| Crystal | Space group | System | Theory | Remark | Result |
|---|---|---|---|---|---|
| trigonal ordered NbWS2.5Se1.5 | P3m1 | neutral missing Se atom (site 1 of 3), simulation box of 36 atoms | GFN1-xTB (tight binding) | - | DOS within ~0.4 eV of EF 0.562 states/eV per atom |
| hexagonal WRu | P-6m2 | neutral W-on-Ru antisite, simulation box of 36 atoms | DFT-PBEsol | - | DOS within ~0.4 eV of EF 0.913 states/eV per atom |
| orthorhombic W4Ni | Fmmm | - | DFT-PBE | - | DOS within ~0.4 eV of EF 0.576 states/eV per atom |
| trigonal WNbS3Te | P3m1 | neutral missing Te atom, simulation box of 24 atoms | r²SCAN+rVV10 | doubtful | DOS within ~0.4 eV of EF 0.276 states/eV per atom |
| trigonal Hf2CrN3 | P-3m1 | Zr at the Hf position, Zr doping level: 25% | DFT-PBE | - | DOS within ~0.4 eV of EF 0.324 states/eV per atom; spin polarization near the Fermi level -9.09 %; total magnetic moment per cell 4.019 μ_B; max. atomic spin moment ms 1.859 μ_B |
| PbSiGe2 | R3m | neutral Pb-on-Si antisite, 28-atom cell | DFT-PBEsol | - | DOS within ~0.4 eV of EF 0.159 states/eV per atom |
| fcc Ir | Fm-3m | Ru substituting for Ir, 1 in 27 | DFT-PBE | - | DOS within ~0.4 eV of EF 0.916 states/eV per atom |
| NbWSeS3 | Cm | - | DFT (LDA) | - | DOS within ~0.4 eV of EF 0.418 states/eV per atom |
| PbCdTe2 | R-3m | Al substituting for Pb, 14.3% Al | optB86b-vdW | - | DOS within ~0.4 eV of EF 0.177 states/eV per atom |
| rhombohedral PtNiTe2 | R3m | neutral Ni-on-Te antisite (next to 3 Ni), simulation box of 28 atoms | DFT-PBEsol | - | DOS within ~0.4 eV of EF 0.582 states/eV per atom |
| Zr2Sn6AsTe15 | R3m | - | DFT (r2SCAN) | - | DOS within ~0.4 eV of EF 0.505 states/eV per atom |
| rhombohedral CoCuSi4 | R-3m | As at the Si position (10-fold site), +4.5% (0001) biaxial strain ({111} of the parent cubic lattice), 1 out of 16 replaced | SCAN | - | DOS within ~0.4 eV of EF 0.314 states/eV per atom |